Simulation summary

Task: estimate the DD-PBE0 on HSE06 geometries result for a V<sub>Ga</sub>-H<sub>i</sub> pair in zinc blende gallium arsenide (space group F-43m, #216) (charge 0, spin 1, about Cs symmetry, nucleus: As with 3 Ga at 2.44 to 2.47 Å, 3.68 Å from the atom with the most spin) (remark: the ground state is unsure; the isotropic part lacks core polarization).
Answer: ⁷⁵As isotropic hfcc 161 MHz and b(⁷⁵As) (anisotropic hf term, A∥ = a + 2b) 29.8 MHz